Computed values

r2SCAN+rVV10 predicts that the MgAl₂Se₄ (0001) [R3̄m]/GeSb₂Te₄ (0001) [R3̄m] interface has a work of separation of 0.219 J/m², a shortest distance across of 3.84 Å and an interface dipole of -0.0703 eV.
r2SCAN+rVV10 with HSE06 band edges predicts that C2/m Y2Si2O7(110) on Fd-3m Ge(100), fit 2 has a valence offset (film less substrate) of -4.45 eV and a conduction offset (film less substrate) of 1.50 eV.
r2SCAN+rVV10 predicts that the Na₂O (110) [Fm3̄m]/Si (110) [Fd3̄m] interface, lattice match 3 has a work of separation of 2.09 J/m², a shortest distance across of 1.73 Å and an interface dipole of -3.93 eV.
r2SCAN+rVV10 gives the Ga₂O₃ (101̄1) [R3̄c]/YN (100) [Fm3̄m] interface a work of separation of 1.81 J/m², a shortest distance across of 1.97 Å and an interface dipole of 2.76 eV.